KAuCl₂ in R3̄m, no. 166 by HSE06 -> theoretical E_gap 4.09 eV
YSn in Cmcm, no. 63, Sn-119 Mossbauer data by r²SCAN -> Sn Mössbauer shift δ (w.r.t. CaSnO₃ or SnO₂) 1.88 mm/s, QS(Sn) 1.14 mm/s, Vzz(Sn) -13.5 ×10²¹ V/m², Sn quadrupolar asymmetry parameter ηQ 0.29
BiInSe₃ in Pnma, no. 62 by r2SCAN+rVV10 -> bulk modulus K 36 GPa
Sr₃SiAs₄ in Pnma, no. 62 by r2SCAN+rVV10 -> V/N 26.6 Å³/atom
Hf₃Ni₁₂Zn in P4/mmm, no. 123 by r²SCAN -> magnetic moment 0.07 μB per atom
La₂Cu₃Sn₆ in I4mm, no. 107 by r²SCAN -> dNN(Cu–Sn) 2.53 Å, first-neighbor distance r(Sn–Sn) 2.86 Å, dNN(La–Cu) 3.29 Å
Ba2Ta3WO12 in R-3m by r2SCAN+U -> Ta quadrupolar coupling magnitude 937 MHz, highest zero-field quadrupole resonance frequency of the Ta nuclei 201 MHz, Vzz(W) -21.7 ×10²¹ V/m², W quadrupolar asymmetry parameter ηQ 0.00
SrLaPd₂P₂ in P3̄m1, no. 164 by r²SCAN -> E_f -1.30 eV atom⁻¹
CsSnIBr₂ in P4/mmm, no. 123 by r2SCAN+rVV10 -> Bader volume averaged over Cs sites 44.4 Å3, Bader volume averaged over Sn sites 22.4 Å3, Bader volume averaged over I sites 52.0 Å3, Bader volume averaged over Br sites 42.8 Å3
ScRh₂PdB in P4/mmm, no. 123 by r²SCAN -> CIELAB lightness L* 82, a* -1, CIE 1976 b* coordinate 2, chroma C* 2
MgRh2Al3 in Cmcm by r²SCAN -> reflectivity for light of wavelength 450 nm 29 %, reflectivity for light of wavelength 550 nm 50 %, reflectivity for light of wavelength 633 nm 55 %, reflectivity for light of wavelength 650 nm 57 %
VMnNi₆ in P4/mmm, no. 123 by r²SCAN -> reflectivity for light of wavelength 450 nm 69 %, reflectivity for light of wavelength 550 nm 68 %, reflectivity for light of wavelength 633 nm 69 %, reflectivity for light of wavelength 650 nm 68 %
NaGaF₄ in Pbcn, no. 60 by r²SCAN -> theoretical lowest direct bandgap 6.38 eV
ZrSe₂I₂ in C2/m, no. 12 by r2SCAN+rVV10 shifted to the HSE06 gap -> n∞ 2.54, ε_inf 6.47, refractive index at 589 nm 3.06, Δn(λ → ∞) 0.168, 589 nm birefringence 0.758, direct absorption onset at α = 1 μm⁻¹ 2.03 eV
SrCuBiAs in P4/nmm, no. 129 by r2SCAN+rVV10 -> Re εr at 633 nm wavelength -2.4, ε2 at 633 nm 2.2
KLaSiS₄ in P2₁, no. 4 by r2SCAN+rVV10 -> hydrostatic pressure coefficient of the energy gap -133 meV/GPa, theoretical derivative of the band gap with respect to ln V 3.23 eV, theoretical derivative of the smallest direct gap with respect to ln V 3.31 eV, modulus of hydrostatic compression 24.3 GPa
ScZr₃C₂S₂ in P3m1, no. 156 by r²SCAN -> CIELAB lightness L* 68, a* 2, CIE 1976 b* coordinate -2, chroma C* 3
double perovskite Sr₂MgOsO₆ by r²SCAN -> magnetic moment 0.20 μB per atom
KNp₂S₄ in P2/m, no. 10 by r2SCAN+rVV10 -> charge-current spin polarization Pj 100 %
Ba2LaPtO6 in Fm-3m by r²SCAN -> Re εr at 633 nm wavelength 3.6, ε2 at 633 nm 0.75
FeNb₃S₆ in P6₃22, no. 182 by r²SCAN -> imaginary part of the interband dielectric function at 0.5 eV 11, imaginary part of the interband dielectric function at 0.75 eV 6.4, imaginary part of the interband dielectric function at 1 eV 5.4, imaginary part of the interband dielectric function at 1.25 eV 5.5, imaginary part of the interband dielectric function at 1.5 eV 5.7, imaginary part of the interband dielectric function at 2 eV 5.5
KCaUCl₆ in P3̄1c, no. 163 by r2SCAN+U -> ΔE_hull 33 meV per atom, ρ 2.96 g/cm^3
Ba2Sc2Sb2S in I4/mmm by r2SCAN+rVV10 -> magnetic moment 0.17 μB per atom
La₈Zn in I4/mmm, no. 139 by r²SCAN -> imaginary part of the interband dielectric function at 3 eV 7.2, imaginary part of the interband dielectric function at 5 eV 3.5
NbNiP in Pnma, no. 62 by r²SCAN -> maximum ρλ over the transport axes 45.4 ×10⁻¹⁶ Ω m²
BaCoSiO₄ in P6₃, no. 173 by r2SCAN+U -> hydrostatic pressure coefficient of the energy gap 37.5 meV/GPa, theoretical derivative of the band gap with respect to ln V -2.86 eV, theoretical derivative of the smallest direct gap with respect to ln V -2.91 eV, logarithmic volume derivative of the magnetic moment 0.03, modulus of hydrostatic compression 76.1 GPa
YbFe₆Ge₆ in P6/mmm, no. 191 by r²SCAN -> dNN(Fe–Ge) 2.51 Å, first-neighbor distance r(Ge–Ge) 2.52 Å, dNN(Yb–Ge) 2.81 Å
Rb₂UCl₆ in C2/m, no. 12 by r2SCAN+U shifted to the HSE06 gap -> direct absorption onset at α = 1 μm⁻¹ 4.95 eV, theoretical absorption threshold measured from the band-gap energy 1.73 eV, direct absorption onset at α = 10 μm⁻¹ 5.55 eV, direct contribution to the absorption coefficient at 589 nm 0.00 per μm, theoretical maximum power conversion efficiency of a 0.5 μm thick solar cell from direct absorption 0.3 %
Fe6Rh3N in R-3m by r²SCAN -> Bader volume averaged over Fe sites 10.7 Å3, Bader volume averaged over Rh sites 16.4 Å3, Bader volume averaged over N sites 8.8 Å3
La2BiO5 in C2 by r2SCAN shifted to the HSE06 gap -> n∞ 2.12, ε_inf 4.51, refractive index at 589 nm 2.24, Δn(λ → ∞) 0.051, 589 nm birefringence 0.039, direct absorption onset at α = 1 μm⁻¹ 2.56 eV
RbAcS₂ in R3̄m, no. 166 by r2SCAN + SOC -> hole-band spin splitting 0.00 meV, spin-splitting coefficient αVB 0.00 eV Å, spin-orbit-induced spin splitting in the conduction band 0.00 meV, SOC-induced spin-splitting parameter α (conduction band) 0.00 eV Å
BaAgGa in P2₁3, no. 198 by r²SCAN -> plasma energy 1.60 eV, Fermi velocity vF (rms) 3.52 ×10⁵ m/s, ρ·λ 70.5 ×10⁻¹⁶ Ω m²